## wurtzite GaN [P63mc], Ti on Ga's site, charge 0, spin 1/2, about Cs symmetry, nucleus: Ga with 4 N at 1.94 to 1.96 Å, 3.16 Å from the atom with the most spin, mean of 2 alike
HSE06 results
nuclear quadrupole coupling constant (NQCC) of gallium-69: -2.91 MHz
asymmetry of the EFG tensor: 0.24
net spin within the atom's Voronoi cell: 0.005 electrons
s-orbital spin population in the atom's PAW sphere: 0.003 electrons
spin-up minus spin-down p occupation in the atom's PAW sphere: 0.003 electrons

## monoclinic Ga2O3, Co_Ga, charge +1, spin 1/2, on the Ga site with 6 O at a mean 2.00 Å, about Cs symmetry, nucleus: Ga with 6 O at 1.92 to 2.13 Å, 3.09 Å from the atom with the most spin, mean of 2 alike
DD-PBE0 on HSE06 geometries results
nuclear quadrupole coupling constant (NQCC) of gallium-69: 10.4 MHz
net spin within the atom's Voronoi cell: 0.001 electrons

## InGaZnO4 [P2/m], Fe on Ga's site, Ga and Zn ordered in rows, charge +1, spin 2, about Cs symmetry, nucleus: Ga with 5 O at 1.87 to 2.15 Å, 3.32 Å from the atom with the most spin, mean of 2 alike
HSE06 results
remark: the sign means little, as η is near 1
nuclear quadrupole coupling constant (NQCC) of gallium-69: -8.34 MHz
asymmetry of the EFG tensor: 0.98